wet-chemical Si-Ge bond oxidation in SiGe (Si(GeH₃)₃-GeH₃ cluster) by aqueous H₂O₂ containing HF, 3 extra waters included explicitly, relative to the preassociated etchant at 1 M, single-step oxidation path; ωB97M-V/SMD//B3LYP-D4 (remark: this method missed its lab check); electronic energy ΔE of the prereaction complex referenced to the free reactants -27.0 kJ/mol; electronic energy of the transition state relative to the separated reactants (Si-O forms, Ge-O forms, Si-Ge breaks, O-O breaks and 4 H transfers) 97.0 kJ/mol; E_elec(PC) rel. to isolated reactants -441.5 kJ/mol
aqueous cleavage of the Si-H bond of Si-H at a corner of a ten-atom cage cut from silicon and capped with H, as on a (111) face (a cluster model of silicon) by acid hydrolysis with H3O⁺, microsolvated by 3 additional H2O, c(etchant) = 1 mol/L, direct path without an adduct; ωB97M-V/SMD//B3LYP-D4 (remark: this method missed its lab check; probably too high, as the hydronium must stay beside the bond); electronic energy ΔE of the prereaction complex referenced to the free reactants -22.5 kJ/mol; TS ΔEel vs. isolated reactants (Si-O forming, Si-H breaking, 2 H transfers) 138.3 kJ/mol; E_elec(PC) rel. to isolated reactants -39.8 kJ/mol
wet chemical oxidation of the Ge-Si bond in SiGe (cluster model GeH₂F-SiH₃) by aqueous H₂O₂, 3 extra explicit H2O, [etchant] = 1 M, multistep oxidation pathway; ωB97M-V/SMD//B3LYP-D4 (remark: this method missed its lab check); electronic energy ΔE of the prereaction complex referenced to the free reactants -28.6 kJ/mol; relative electronic energy of TS1 (Si–O formation and H transfer, separated reactants set to zero) 26.8 kJ/mol; ΔE_elec(IM), bond not yet cleaved, referenced to separated reactants 27.7 kJ/mol; electronic energy of the second transition state relative to the separated reactants (Ge-O forms, Ge-Si breaks and O-O breaks) 65.1 kJ/mol; E_elec(PC) rel. to isolated reactants -484.7 kJ/mol